Simulation summary

We ran DFT-r2SCAN on the ordered CdSiAs0.5P1.5(001) surface (C2) and found that its surface energy is 0.85 J/m2.

We ran DFT-r2SCAN on the (101) surface of AuZnAl (Fddd) and found that its surface energy is 0.93 J/m2.

When the (11-21) surface of Ti2Ni3Be (P63/mmc) is calculated with DFT-r2SCAN, the surface energy is 2.53 J/m2.

When the Y15CrO32(130) surface (Cm) is calculated with DFT-r2SCAN, the surface energy is 1.10 J/m2.

When the CoFe3(111) surface (P4/mmm) is calculated with RPBE, the surface energy is 2.18 J/m2.

When the (100) surface of NaLi2In6 (Immm) is calculated with DFT-r2SCAN, the surface energy is 0.41 J/m2.

We ran RPBE on the (011) surface of Ru5CuAl6 (Immm) and found that its surface energy is 2.18 J/m2.

We ran r2SCAN+rVV10 on the ordered Hg0.5Zn0.5SnSb2(101) surface (I-4) and found that its surface energy is 0.57 J/m2.

We ran DFT-r2SCAN on the YGe2(170) surface (Cmmm) and found that its surface energy is 0.71 J/m2.

We ran r2SCAN+rVV10 on the Bi2Ni3Se2(0001) surface (R-3m) (spin-unpolarized) and found that its surface energy is 0.49 J/m2.

When the RuCa4N4(01-1) surface (P-1) is calculated with DFT-r2SCAN, the surface energy is 1.01 J/m2.

When the (101) surface of In4BiTe2 (I41/amd) is calculated with r2SCAN+rVV10, the surface energy is 0.35 J/m2.

We ran DFT-r2SCAN on the Ru3Tc(10-10) surface (P63/mmc) and found that its surface energy is 3.01 J/m2.

When the Sn2Sc(001) surface (I41/amd) is calculated with DFT-r2SCAN, the surface energy is 0.80 J/m2.

We ran r2SCAN+rVV10 on the Ga3N20O56As(001) surface (I-4) (remark: perhaps lowered by a distortion) and found that its surface energy is 0.24 J/m2.

When the Cu32Ba16O31Se(100) surface (Imm2) is calculated with DFT-r2SCAN (remark: may be polar), the surface energy is 0.80 J/m2.

When the Fe4LuGe2(010) surface (Pnnm) is calculated with DFT-r2SCAN, the surface energy is 1.90 J/m2.

We ran r2SCAN+rVV10 on the pyrochlore yttrium zirconate(331) surface and found that its surface energy is 1.38 J/m2.

We ran DFT-r2SCAN on the RhMg3La(11-1) surface (P21/m) and found that its surface energy is 0.81 J/m2.

When the (10-1) surface of Sn16Sb(BF4)7F28 (Cm) is calculated with r2SCAN+rVV10 (remark: perhaps lowered by a distortion), the surface energy is 0.17 J/m2.

We ran DFT-r2SCAN on the Cu3TbTe3(101) surface (Pnnm) and found that its surface energy is 0.38 J/m2.

When the AuCa2N(010) surface (Cmcm) is calculated with r2SCAN+rVV10, the surface energy is 0.82 J/m2.

We ran DFT-r2SCAN on the CrVGeC(10-10) surface (P-3m1) and found that its surface energy is 1.74 J/m2.

We ran DFT-r2SCAN on the BaSe2S(111) surface (P-421m) and found that its surface energy is 0.36 J/m2.

When the Ga3ZnLa(112) surface (I4mm) is calculated with DFT-r2SCAN, the surface energy is 0.85 J/m2.

We ran DFT-r2SCAN on the (311) surface of Ti3Zn3N (Fd-3m) and found that its surface energy is 2.09 J/m2.

We ran DFT-r2SCAN on a (100)-oriented surface of YS2 (yttrium disulfide) (P21/c) and found that its surface energy is 0.62 J/m2.

We ran r2SCAN+rVV10 on the (001) surface of Mg2Zn3SeS4 (I-4m2) and found that its surface energy is 0.79 J/m2.

We ran r2SCAN+rVV10 on the Mo2Zn3O9(010) surface (P21/m) and found that its surface energy is 0.64 J/m2.

We ran r2SCAN+rVV10 on the BiErO3(011) surface (Ibca) and found that its surface energy is 0.90 J/m2.

When the C6O3N6(10-2) surface (P21) (alternative termination) is calculated with r2SCAN+rVV10, the surface energy is 0.41 J/m2.

We ran DFT-r2SCAN on the Au5Pd6Zr(001) surface (Cmmm) and found that its surface energy is 1.38 J/m2.